## reaction Ru(C2H5)Cp(CO)2* → Ru(C2H5)Cp(CO)* + CO* on Ru(0001) precovered with 5.0 C2H5 per nm², 1.59 nm² cell
rev-vdW-DF2 results
remark: the layer rearranges into a higher form than its reference, and a lower one may exist; the search may have missed a lower arrangement of the layer
Ru-C bond length in the transition state (breaking bond): 2.73 Å
modulus of the imaginary harmonic frequency of the transition structure on a rigid slab: 186 cm-1
net Bader charge of the adsorbate at the transition state: -0.89 e
ΔE_ZPE‡ for the forward reaction: -0.03 eV